{"formula": "interstitial In atom in a-SiO2 with an OH:Si ratio of 1:6", "case": "charge state +2, EF at midgap, averaged over the lowest-energy site of each cell", "xc": "PBEsol on r²SCAN geometries", "remark": "not checked against measurements; the glass is a bond-switching model", "solution energy (against bulk In) [eV]": 3.07, "solution energy (against a free In atom) [eV]": 0.35}
{"formula": "MoOBr4/β-Mo2N(001) (mixed Mo/N termination)", "xc": "rev-vdW-DF2", "zero-point energy change on adsorption [eV]": 0.02, "net Bader charge on the adsorbate [e]": -1.38, "work function change on adsorption (one adsorbate per 1.08 nm²) [eV]": 1.29, "highest harmonic wavenumber of the adsorbate [cm-1]": 663}
{"formula": "SiI3N(C(CH3)(NCH3))(CH3) adsorbed on Si-terminated NiSi2(111)", "xc": "rev-vdW-DF2", "remark": "a lower, chelated state may have been missed", "zero-point energy change on adsorption [eV]": 0.03, "net Bader charge on the adsorbate [e]": -0.19, "work function change on adsorption (one adsorbate per 1.54 nm²) [eV]": -0.87, "highest harmonic wavenumber of the adsorbate [cm-1]": 3050}
{"formula": "clean Rh(111)", "case": "surface Rh atom (bonded to 9 Rh, and to Cl of the adsorbate; 0.1 Å above the adsorbate-free surface's top heavy atom; one of 5 alike) beside reacted BCl3 (split into BCl2 (on Rh) and Cl (on Rh)), surface coverage 1.01 nm⁻²", "xc": "PBEsol ΔSCF on r²SCAN+rVV10 geometries", "remark": "its lab check passed, but had no case like this; other products may be lower", "core-level Rh 3d5/2 binding energy (from the Fermi level, calibrated to one measured line) [eV]": 306.88, "core-level Rh 3d5/2 binding-energy shift (relative to the substrate's own line) [eV]": -0.34}
{"formula": "ceria (CeO2)", "sg": "Fm-3m", "case": "interstitial Zn", "xc": "r²SCAN with HSE06 band edges + a polaron self-interaction correction", "remark": "r2SCAN misplaces the host's 4f levels; a lower state may be missing; the host's gap may be too narrow", "transition level above valence band (+2/+1) [eV]": 3.21, "transition level below conduction band (+2/+1) [eV]": 0.42}
{"formula": "the reaction Ta(N(CH3)2)2(NH)* → Ta(N(CH3)2)2* + NH* on N-terminated ε-TaN(10-11)", "xc": "r²SCAN+rVV10//rev-vdW-DF2", "remark": "this method puts whole depositions too far uphill", "reaction energy (each species adsorbed separately) [eV]": 0.55}
{"formula": "the first intermediate in the aqueous cleavage of the Si-O bond of Si(OH)3-OHf(OH)3 (a cluster model of a silicate of Hf) by HF with H3O⁺", "case": "3 further explicit waters, etchant at 1 mol/L, its parts already together, associative path; at this point: adduct", "xc": "B3LYP-D4/C-PCM", "Si-O distance (bond to the leaving group) [Å]": 1.654, "Si-F distance (new bond) [Å]": 1.795, "angle between the new bond and the bond to the leaving group [degrees]": 89}
{"formula": "gas-phase dissociative electron attachment e⁻ + Mo(NtBu)(OH)2 → Mo(NtBu)(OH)⁻ + OH", "xc": "r²SCAN-D4//ωB97X-D3(BJ)", "remark": "not checked against measurements; a ground state's spin is unsure", "thermochemical threshold energy at 0 K [eV]": 3.54}
{"formula": "perovskite CaTiO3 with 2 N for O and 1 O vacancy in 8 formula units", "case": "lowest arrangement found, stress-free, space group P1, pseudocubic axes a ≤ b ≤ c", "xc": "DFT-PBEsol", "remark": "not checked against measurements", "lattice constant a [Å]": 3.811, "lattice constant b [Å]": 3.812, "lattice constant c [Å]": 3.826, "volume per formula unit [Å³]": 55.57, "mean bond angle at the anions that join octahedra [degrees]": 154.2, "largest deviation of a cell angle from 90° [degrees]": 0.7}
{"formula": "amorphous Al2O3 surface with an OH density of 7.2 nm⁻²", "case": "reaction [C4H7O2]* + MoCl5 → Cl* + [C4H7O2]MoCl4* at a full inhibitor layer of butanoic acid (bound by nPrCOOH + OH* → C4H7O2* + H2O; 4.5 per nm²), less one molecule per cell,, 1.11 nm² surface unit cell", "xc": "r²SCAN+rVV10", "remark": "not checked against measurements; an unconfirmed saddle; one patch of a glass that a learned potential made; the reference layer relaxed to a lower form; the slab has a lower form", "transition-state energy (relative to the separated reactants) [eV]": 0.48, "activation barrier (from the adsorbed state) [eV]": 1.94}
{"formula": "Ta at the coincidence interface of Mo(110) with N-terminated wurtzite AlN(000-1)", "case": "one solute atom per 0.84 nm², matched at 6:5 surface cells, rotated by 19.5°, AlN strained by 1.4% and -0.6%", "xc": "DFT-PBEsol", "remark": "not checked against measurements; an idealized interface, with no sites tried inside the AlN", "segregation energy from a substitutional site in bulk Mo (negative if bound) (most stable site) [eV]": -0.20}
{"formula": "amorphous In-Ga-Zn oxide (In:Ga:Zn = 2:1:1)", "case": "O atom (bonded to 2 In, 1 Ga and 1 Zn at 1.93 to 2.16 Å), defect-free, quenched sample 5", "xc": "DFT-r2SCAN", "remark": "such values missed their lab check; a learned potential made the glass", "quadrupole coupling C_Q of ¹⁷O [MHz]": 1.63, "field-gradient asymmetry η": 0.56}